First-principles data

At the r²SCAN level, SnCuY (#129) shows a density of states within about 0.2 eV of the Fermi level of 0.288 states/eV per atom, a Drude plasma energy (mean over directions) of 3.086 eV, a Drude plasma energy (in the basal plane) of 3.358 eV, a Drude plasma energy (along c) of 2.452 eV, a resistivity times mean free path, ρλ (mean over directions) of 28.97 10⁻¹⁶ Ω m² and a resistivity times mean free path, ρλ (in the basal plane) of 25.54 10⁻¹⁶ Ω m².